Compound  Case  Theory  Remark  Quadrupole coupling C_Q of ⁶⁷Zn [MHz]  Field-gradient asymmetry η
a-InGaZnO<sub>4</sub> obtained at a quenching rate of 270 K ps⁻¹  Zn atom (bonded to 4 O at 1.91 to 2.12 Å), defect-free, melt-quenched sample 4  DFT-r2SCAN  such values missed their lab check; a learned potential made the glass  20.8  0.14